Computed values

At the PW6B95-D3(BJ)//ωB97X-D3(BJ) level, the reaction of B(CH3)3 with PH3 to form CH3B(CH3)PH2 and CH4 in the gas phase (remark: the same calculation in ωB97M-V missed its lab check on activation energies) shows a ΔH‡ (298 K, singlet path, vs. separated reactants) of 108.1 kJ mol⁻¹.

At the PW6B95-D3(BJ)//ωB97X-D3(BJ) level, the gas-phase silylation MgCp2 + SiH4 → Mg(SiH3)Cp + CpH (remark: not checked against measurements) shows a ΔH‡ (298 K, singlet path, vs. separated reactants) of 148.0 kJ mol⁻¹.

At the CCSD(T)//ωB97X-D3(BJ) level, the gas-phase protolysis MoOF4 + H2O2 → MoO(OOH)F3 + HF (remark: the same calculation in ωB97M-V missed its lab check on activation energies; its basis overbinds saddles with such heavy atoms, so the barrier is probably too low) shows a ΔH‡ (298 K, singlet path, vs. separated reactants) of 24.3 kJ mol⁻¹.

At the PW6B95-D3(BJ)//ωB97X-D3(BJ) level, the gas-phase abstraction Ni(tmeda)Cl2 + NH2 → Ni(CH3N(CH3)CH2CHN(CH3)CH3)Cl2 + NH3 (tmeda: tetramethylethylenediamine) (remark: the same calculation in ωB97M-V missed its lab check on activation energies; spin-contaminated) shows an enthalpy of activation at 298 K (doublet pathway, from separated reactants) of 74.5 kJ mol⁻¹.

According to ωB97M-V//ωB97X-D3(BJ), the gas-phase ligand exchange NbH2Cl3 + SiH4 → NbH3Cl2 + SiH3Cl (remark: not checked against measurements; a lower saddle may exist) has a ΔH‡ (298 K, singlet path, vs. separated reactants) of 73.4 kJ mol⁻¹.

According to r²SCAN-D4//ωB97X-D3(BJ), the metathesis reaction Ti(CH3)Cl3(g) + SiH3N(CH3)2(g) → Ti(N(CH3)2)(CH3)Cl2(g) + SiH3Cl(g) (remark: not checked against measurements) has a ΔH‡ (298 K, singlet path, vs. separated reactants) of 32.3 kJ mol⁻¹.

At the PBE0-D3(BJ)//ωB97X-D3(BJ) level, the reaction of Ga(CH3)F2 with HF to form GaF3 and CH4 in the gas phase (remark: the same calculation in ωB97M-V missed its lab check on activation energies) shows a ΔH‡ (298 K, singlet path, vs. separated reactants) of 40.9 kJ mol⁻¹.

According to ωB97M-V//ωB97X-D3(BJ), the gas-phase ligand exchange Rh(hfac)(CO)2 + SiH(CH3)3 → RhH(CO)2 + Si(CH3)3(OC(CF3)(CHC(CF3)(O))) (hfac: hexafluoroacetylacetonate) (remark: not checked against measurements) has a ΔH‡ (298 K, singlet path, vs. separated reactants) of 88.9 kJ mol⁻¹.

According to r²SCAN-D4//ωB97X-D3(BJ), the reaction of TaBr3I2 with HI to form TaBr2I3 and HBr in the gas phase (remark: the same calculation in ωB97M-V missed its lab check on activation energies) has a ΔH‡ (298 K, singlet path, vs. separated reactants) of 14.3 kJ mol⁻¹.

At the PBE0-D3(BJ)//ωB97X-D3(BJ) level, the gas-phase addition MoO2Br2 + HF → MoO(OH)Br2F (remark: not checked against measurements) shows a ΔH‡ (298 K, singlet path, vs. separated reactants) of 52.8 kJ mol⁻¹.

According to ωB97M-V//ωB97X-D3(BJ), the gas-phase protolysis AlH(CH3CH(CH3)O)(CH3) + H2 → AlH2(CH3CH(CH3)O) + CH4 (remark: this method missed its lab check on activation energies) has a ΔH‡ (298 K, singlet path, vs. separated reactants) of 134.4 kJ mol⁻¹.

At the PBE0-D3(BJ)//ωB97X-D3(BJ) level, the gas-phase oxygen transfer NiCl2 + N2O → NiOCl2 + N2 (remark: the same calculation in ωB97M-V missed its lab check on activation energies; a far lower saddle may exist) shows an activation enthalpy at 298 K (from separated reactants, quintet path) of 262.2 kJ/mol.

According to r²SCAN-D4//ωB97X-D3(BJ), Cu(iPr-amd) + O → Cu(CH3CH(CH2)NC(CH3)NCH(CH3)CH3) + OH in the gas phase (iPr-amd: N,N'-diisopropylacetamidinate) (remark: the same calculation in ωB97M-V missed its lab check on activation energies; the saddle lies below the separated products) has an activation enthalpy at 298 K relative to the separated reactants on the triplet surface of -275.5 kJ mol⁻¹.

At the PBE0-D3(BJ)//ωB97X-D3(BJ) level, the ligand redistribution NbCl5(g) + GeH4(g) → NbHCl4(g) + GeH3Cl(g) (remark: not checked against measurements) shows a ΔH‡ (298 K, singlet path, vs. separated reactants) of 79.7 kJ mol⁻¹.

At the PW6B95-D3(BJ)//ωB97X-D3(BJ) level, the protolysis reaction IrF6(g) + CH3C(O)OH(g) → Ir(CH3C(O)O)F5(g) + HF(g) (remark: the same calculation in ωB97M-V missed its lab check on activation energies; strong spin-orbit coupling is left out) shows an enthalpic barrier on the quartet potential energy surface at 298 K with respect to infinitely separated reactants of 117.1 kJ mol⁻¹.

According to PBE0-D3(BJ)//ωB97X-D3(BJ), the homogeneous gas-phase abstraction Ru(C4H6)(C6H5C2H5) + NH2 → Ru(cyclo[C(CHCH3)CHCHCHCHCH])(CH2CHCHCH2) + NH3 (PhEt: ethylbenzene) (remark: the same calculation in ωB97M-V missed its lab check on activation energies) has an enthalpy of activation at 298 K (doublet pathway, from separated reactants) of 2.7 kJ mol⁻¹.

At the PW6B95-D3(BJ)//ωB97X-D3(BJ) level, the gas-phase oxidative addition MoHCp(CO)2 + CH4 → MoH2(CH3)Cp(CO)2 (remark: the same calculation in ωB97M-V missed its lab check on activation energies) shows a ΔH‡ (298 K, singlet path, vs. separated reactants) of 14.6 kJ mol⁻¹.

According to PW6B95-D3(BJ)//ωB97X-D3(BJ), the gas-phase silylation ZnCl2 + Si2Cl6 → Zn(SiCl3)Cl + SiCl4 (remark: not checked against measurements) has a ΔH‡ (298 K, singlet path, vs. separated reactants) of 130.0 kJ mol⁻¹.

At the r²SCAN-D4//ωB97X-D3(BJ) level, the gas-phase oxidative addition NbCp(CO)3 + SiH2Cl2 → Nb(SiH2Cl)CpCl(CO)3 (remark: the same calculation in ωB97M-V missed its lab check on activation energies; part of the path wasn't followed, so the barrier may be higher) shows a ΔH‡ (298 K, singlet path, vs. separated reactants) of -25.6 kJ mol⁻¹.

According to ωB97M-V//ωB97X-D3(BJ), the gas-phase ligand exchange SiHCl3 + Si(CH3)3(N(CH3)2) → SiCl3N(CH3)2 + SiH(CH3)3 (remark: not checked against measurements) has a ΔH‡ (298 K, singlet path, vs. separated reactants) of 98.4 kJ mol⁻¹.

According to ωB97M-V//ωB97X-D3(BJ), the reaction of Hf(CH3O)3(NH2) with NH3 to form Hf(CH3O)2(NH2)2 and CH3OH in the gas phase (remark: this method missed its lab check on activation energies; the saddle lies below the separated products) has a ΔH‡ (298 K, singlet path, vs. separated reactants) of 23.1 kJ mol⁻¹.

At the PBE0-D3(BJ)//ωB97X-D3(BJ) level, the gas-phase ligand exchange Ir(Me-amd)(CO)2 + SiH2Cl2 → IrCl(CO)2 + SiH2ClN(C(CH3)(NCH3))(CH3) (Me-amd: N,N'-dimethylacetamidinate) (remark: not checked against measurements; the saddle lies below the separated products) shows a ΔH‡ (298 K, singlet path, vs. separated reactants) of 39.4 kJ mol⁻¹.

According to CCSD(T)//ωB97X-D3(BJ), the gas-phase protolysis InF3 + CH3SH → In(CH3S)F2 + HF (remark: the same calculation in ωB97M-V missed its lab check on activation energies; the saddle lies below the separated products; its basis overbinds saddles with such heavy atoms, so the barrier is probably too low) has a ΔH‡ (298 K, singlet path, vs. separated reactants) of -65.6 kJ mol⁻¹.

According to CCSD(T)//ωB97X-D3(BJ), the reaction of W(NH2)3F3 with NH3 to form W(NH2)4F2 and HF in the gas phase (remark: the same calculation in ωB97M-V missed its lab check on activation energies; its basis overbinds saddles with such heavy atoms, so the barrier is probably too low) has a ΔH‡ (298 K, singlet path, vs. separated reactants) of 84.6 kJ mol⁻¹.

At the r²SCAN-D4//ωB97X-D3(BJ) level, the reaction of RuCl4 with N2H4 to form Ru(NH2NH)Cl3 and HCl in the gas phase (remark: the same calculation in ωB97M-V missed its lab check on activation energies; a ground state's spin is unsure; spin-contaminated) shows a ΔH‡ (298 K, singlet path, vs. separated reactants) of -73.0 kJ mol⁻¹.

According to ωB97M-V//ωB97X-D3(BJ), Nb(N(CH3)2)5 + H2O2 → Nb(N(CH3)2)4(OOH) + HN(CH3)2 (gas phase) (remark: this method missed its lab check on activation energies; part of the path wasn't followed, so the barrier may be higher) has a ΔH‡ (298 K, singlet path, vs. separated reactants) of -33.6 kJ mol⁻¹.

At the PBE0-D3(BJ)//ωB97X-D3(BJ) level, the gas-phase insertion GeCl4 + SiHCl → GeCl3SiHCl2 (remark: the same calculation in ωB97M-V missed its lab check on activation energies) shows a ΔH‡ (298 K, singlet path, vs. separated reactants) of -15.2 kJ mol⁻¹.

At the PW6B95-D3(BJ)//ωB97X-D3(BJ) level, the reaction of BH2CH3 with H2 to form BH3 and CH4 in the gas phase (remark: the same calculation in ωB97M-V missed its lab check on activation energies) shows a ΔH‡ (298 K, singlet path, vs. separated reactants) of 66.0 kJ mol⁻¹.

According to PW6B95-D3(BJ)//ωB97X-D3(BJ), the reaction of SiHCl3 with CH3SH to form SiHCl2SCH3 and HCl in the gas phase (remark: the same calculation in ωB97M-V missed its lab check on activation energies) has a ΔH‡ (298 K, singlet path, vs. separated reactants) of 105.5 kJ mol⁻¹.

At the r²SCAN-D4//ωB97X-D3(BJ) level, the reaction of GeH4 with CH3CH2OH to form GeH3OCH2CH3 and H2 in the gas phase (remark: the same calculation in ωB97M-V missed its lab check on activation energies) shows a ΔH‡ (298 K, singlet path, vs. separated reactants) of 158.4 kJ mol⁻¹.

At the PW6B95-D3(BJ)//ωB97X-D3(BJ) level, the gas-phase protolysis HfF3I + HI → HfF2I2 + HF (remark: the same calculation in ωB97M-V missed its lab check on activation energies; the saddle lies below the separated products) shows a ΔH‡ (298 K, singlet path, vs. separated reactants) of 31.7 kJ mol⁻¹.

According to PBE0-D3(BJ)//ωB97X-D3(BJ), the protolysis reaction NbBr5(g) + CH3CH(CH3)OH(g) → Nb(CH3CH(CH3)O)Br4(g) + HBr(g) (remark: the same calculation in ωB97M-V missed its lab check on activation energies) has a ΔH‡ (298 K, singlet path, vs. separated reactants) of -11.5 kJ mol⁻¹.